Simulation summary

orthorhombic Eu2OI2 (space group Ibam, #72), substitutional sulfur impurity at the oxygen site (S_O), 1 out of 6
functional: r2SCAN
total spin moment per cell: 84 Bohr magnetons
maximum local spin moment: 6.578 Bohr magnetons

ilmenite-type MgGeO3 (space group R-3), Au substituting for Mg, 1 in 8
functional: PBEsol
total spin moment per cell: 1 Bohr magnetons
maximum local spin moment: 0.472 Bohr magnetons

monoclinic RhLi2K2O4 (space group C2/m, #12), substitutional sodium impurity at the lithium site (Na_Li), doped with 12.5% sodium
functional: r2SCAN
total spin moment per cell: 4 Bohr magnetons
maximum local spin moment: 0.653 Bohr magnetons

rhombohedral LaCsTe2 (space group R3m, #160), substitutional bismuth impurity at the tellurium site (Bi_Te) (site 1 of 2), 1 out of 14
functional: PBE0
total spin moment per cell: 1 Bohr magnetons
maximum local spin moment: 0.491 Bohr magnetons

trigonal Al3NiCoRh (space group P3m1, #156), substitutional indium impurity at the aluminum site (In_Al) (next to 6 Al, 3 Co, 2 Ni and 3 Rh), doped with 16.7% indium
functional: MS-B86bl
remark: doubtful
total spin moment per cell: 2.883 Bohr magnetons

rhombohedral Ga2In5As7 (space group R3m, #160), neutral vacant indium site (Va_In) (site 2 of 5), supercell of 42 atoms
functional: r2SCAN0
remark: doubtful
total spin moment per cell: 1 Bohr magnetons

trigonal ZrHf4S2Se8 (space group P3m1, #156), neutral zirconium interstitial (Zr_i), supercell of 45 atoms
functional: PBEsol
remark: doubtful
total spin moment per cell: 0.213 Bohr magnetons
maximum local spin moment: 0.044 Bohr magnetons

trigonal SnSrTeO6 (space group P312, #149), substitutional indium impurity at the tin site (In_Sn), 1 out of 6
functional: PBEsol+D3(BJ)
total spin moment per cell: 1 Bohr magnetons
maximum local spin moment: 0.088 Bohr magnetons

tetragonal Ni2CuMg5O8 (space group P4/mmm, #123), neutral vacant nickel site (Va_Ni) (site 1 of 2), supercell of 32 atoms
functional: HSE06
total spin moment per cell: 3.801 Bohr magnetons
maximum local spin moment: 1.715 Bohr magnetons

rock-salt PbTe (space group Fm-3m), Mo substituting for Pb, 1 in 16
functional: PBEsol+SOC
remark: doubtful: the moment doesn't fit the electron count, so bands are partly filled on this k-mesh
total spin moment per cell: 2.988 Bohr magnetons
maximum local spin moment: 2.424 Bohr magnetons
maximum magnitude of the site-projected orbital moment: 0.017 Bohr magnetons

PbPoMnO6 (space group P312), neutral O vacancy, 27-atom cell
functional: r2SCAN
total spin moment per cell: 6.999 Bohr magnetons
maximum local spin moment: 2.773 Bohr magnetons

rhombohedral ZnSc2O4 (space group R3m, #160), neutral vacant scandium site (Va_Sc) (6-fold site), supercell of 28 atoms
functional: LDA
total spin moment per cell: 3 Bohr magnetons
maximum local spin moment: 0.705 Bohr magnetons

monoclinic FeCuI4 (space group C2, #5), neutral vacant iodine site (Va_I) (site 2 of 2), supercell of 36 atoms
functional: r2SCAN
total spin moment per cell: 1 Bohr magnetons
maximum local spin moment: 3.552 Bohr magnetons

nevskite (BiSe), substitutional vanadium impurity at the bismuth site (site 1 of 3), 1 out of 18
functional: LDA
remark: doubtful: the moment doesn't fit the electron count, so bands are partly filled on this k-mesh
total spin moment per cell: 2.302 Bohr magnetons
maximum local spin moment: 2.261 Bohr magnetons

α′-Ga2S3 (space group Cc, #9), substitutional manganese impurity at the gallium site (Mn_Ga) (site 1 of 2), 1 out of 24
functional: r2SCAN+rVV10
total spin moment per cell: 4.001 Bohr magnetons
maximum local spin moment: 3.978 Bohr magnetons

orthorhombic Zn3MgSi2O8 (space group Imm2, #44), substitutional lithium impurity at the magnesium site (Li_Mg), 1 out of 4
functional: LDA
remark: doubtful: the moment doesn't fit the electron count, so bands are partly filled on this k-mesh
total spin moment per cell: 0.869 Bohr magnetons
maximum local spin moment: 0.071 Bohr magnetons